At the AMSET (on r2SCAN's bands) level, vacancy-ordered double perovskite Cs2I6Pt (light: sun, lifetime: 1, gap: HSE06, bands: semilocal) shows a mobility of electrons in the cell of 32.4 cm²/(V s) and a mobility of holes in the cell of 7.4 cm²/(V s).

At the AMSET (on r2SCAN's bands) level, Zn3TeSe2 (I-4m2) (light: lamp, lifetime: 1, gap: HSE06, bands: semilocal, shift: -0.15) (remark: with an input set by hand) shows a mobility of electrons in the cell of 531.3 cm²/(V s) and a mobility of holes in the cell of 85.2 cm²/(V s).

According to AMSET (on r2SCAN's bands), SrCu2S2 (strontium copper sulfide) (I4_1/amd) has a mobility of electrons in the cell of 27.7 cm²/(V s) and a mobility of holes in the cell of 7.2 cm²/(V s).

At the AMSET (on r2SCAN's bands) level, MgZn2Se3 (Cmc21) shows a mobility of electrons in the cell of 281.0 cm²/(V s) and a mobility of holes in the cell of 18.4 cm²/(V s).

According to AMSET (on r2SCAN's bands), Cd3BeTe4 (I-42m) (light: lamp, lifetime: 1, gap: HSE06, bands: semilocal) has a mobility of electrons in the cell of 418.6 cm²/(V s) and a mobility of holes in the cell of 49.4 cm²/(V s).

At the AMSET (on r2SCAN's bands) level, AgInSSe3Zn2 (P1) (light: sun, lifetime: 1, gap: HSE06, bands: semilocal) shows a mobility of electrons in the cell of 538.2 cm²/(V s) and a mobility of holes in the cell of 40.4 cm²/(V s).

According to AMSET (on r2SCAN's bands), ordered Mg0.5Zn0.5Sn0.5Si0.5As2 (I-4) (light: sun, lifetime: 1, gap: HSE06, bands: semilocal) has a mobility of electrons in the cell of 2215.0 cm²/(V s) and a mobility of holes in the cell of 143.9 cm²/(V s).

According to AMSET (on r2SCAN's bands), ordered Mg0.25Hg0.25Zn0.5S (I-4) (light: 450, lifetime: 1, gap: HSE06, bands: semilocal) has a mobility of electrons in the cell of 142.7 cm²/(V s) and a mobility of holes in the cell of 12.8 cm²/(V s).

At the AMSET (on r2SCAN's bands) level, Pb5SnO8 (lead tin oxide) (P2/m) (light: 450, lifetime: 1, gap: G0W0, bands: semilocal) shows a mobility of electrons in the cell of 33.4 cm²/(V s) and a mobility of holes in the cell of 6.2 cm²/(V s).

According to AMSET (on r2SCAN's bands), LiInTe2 (lithium indium telluride) (Pna2_1) (light: 520, lifetime: 1, gap: HSE06, bands: semilocal) has a mobility of electrons in the cell of 54.9 cm²/(V s) and a mobility of holes in the cell of 25.5 cm²/(V s).

At the AMSET (on r2SCAN's bands) level, KMg2SbTe (Pnma) (light: 638, lifetime: 1, gap: HSE06, bands: semilocal) shows a mobility of electrons in the cell of 38.4 cm²/(V s) and a mobility of holes in the cell of 18.4 cm²/(V s).

According to AMSET (on r2SCAN's bands), Li2AgAsS4 (I-4) (light: 520, lifetime: 1, gap: HSE06, bands: semilocal, shift: -0.34) (remark: with an input set by hand) has a mobility of electrons in the cell of 13.6 cm²/(V s) and a mobility of holes in the cell of 8.6 cm²/(V s).